Calculated properties

We ran r2SCAN on r2SCAN+rVV10 geometries on a surface O atom (bonded to 2 La, and to Zr of the adsorbate; level with the adsorbate-free surface's top heavy atom) beside the adsorbed product of the step O-H* + ZrCp(NMe2)3 → O-Zr(C5H5)(NMe2)2* + HNMe2 on (0001)-oriented hexagonal La$_2$O$_3$ with a hydroxylated surface carrying 10.0 OH sites per nm² (coverage = 0.83/nm2) (remark: one of several forms of this termination; the surface is metastable, as it has a lower form; the product may have lower forms; a little less sure, as it converged slowly) and found that its Bader charge of O (with the core hole, counting its charge) is -0.79 e.
We ran DFT-r2SCAN on a missing silicon atom in alpha-quartz SiO$_2$ (P3$_2$21) (in the q = 0 charge state) and found that its Bader charge of O (one atom 1.2 Å from the defect's centre) is -1.59 e, its Bader charge of O (one atom 1.7 Å from the defect's centre) is -0.04 e, its Bader charge of O (one atom 1.8 Å from the defect's centre) is -0.78 e, its Bader charge of O (one atom 1.9 Å from the defect's centre) is -0.81 e, its Bader charge of Si (mean over 2 atoms 2.4 Å from the defect's centre) is 3.22 e and its Bader charge of O (one atom 3.1 Å from the defect's centre) is -1.61 e.